DFT results

Compound	Symmetry	System	Theory	Remark	A_iso(⁶⁹Ga) [MHz]	Dipolar hyperfine coupling T(⁶⁹Ga) (A∥ = A_iso + 2T) [MHz]
wurtzite GaN	P63mc	Sb on N's site, charge +1, spin 1/2, about C1 symmetry, nucleus: Ga with 3 N at 1.93 Å and 1 Sb at 2.40 Å, 2.4 Å from the atom with the most spin	r2SCAN on HSE06 geometries	the isotropic part lacks core polarization; in a test radical the isotropic part was over 25% off the all-electron value	-40.7	-2.61
β-Ga2O3	C2/m	C on O's site next to a vacancy of O, charge +1, spin 1/2, on the O site with 3 Ga at a mean 1.91 Å and the O site with 4 Ga at a mean 2.01 Å, about Cs symmetry, nucleus: Ga with 4 O at 1.84 to 1.88 Å, 3.17 Å from the atom with the most spin	PBEsol on HSE06 geometries	this charge is never the stable one; the isotropic part lacks core polarization	-8.86	0.59
GaInO4Zn	P2/m	gallium-site iridium (Ir_{Ga}), Ga and Zn ordered in rows, charge +1, spin 1/2, about Cs symmetry, nucleus: Ga with 5 O at 1.85 to 2.20 Å, 3.43 Å from the atom with the most spin, mean of 2 alike	PBEsol on HSE06 geometries	the isotropic part lacks core polarization	126	6.66
zinc-blende GaP	F-43m	vacancy of Ga, charge -1, spin 1, about C3v symmetry, nucleus: Ga with 4 P at 2.36 to 2.37 Å, 4.61 Å from the atom with the most spin, mean of 3 alike	r2SCAN on HSE06 geometries	the isotropic part lacks core polarization; in a test radical the isotropic part was over 25% off the all-electron value	-5.67	-0.19